scandium orthoaluminate (ScAlO3) (space group C2/m), (001) face, thickness t = 17.3 Å
functional: PBE
IP: 6.4 eV

BiSb3SeTe5, sheet
functional: PBE
IP: 5.0 eV

AgTlTe(010) slab (space group Pnma), thickness t = 9.7 Å
functional: LDA
IP: 4.8 eV

rock-salt NaF (space group Fm-3m), (001) surface, 6.9 Å film
functional: revPBE+D3(BJ)
IP: 6.7 eV